Simulation summary

Formula, System, Functional, In-N Wiberg bond order (bond to the leaving group), Intrinsic atomic orbital charge on the central In [e], Intrinsic atomic orbital charge on the leaving N [e], In-O Wiberg bond order (forming bond)
first transition state in the aqueous cleavage of the In-N bond of In(NH2)2(NH3)-NHIn(NH2)2(NH3) (a cluster model of InN) by H2O2 (keeping its O-O bond), "3 further explicit waters, etchant at 1 mol/L, a path on which the metal first binds the new group; at this point: In-O forms", ωB97M-V/SMD//B3LYP-D4, 0.48, 1.46, -1.00, 0.13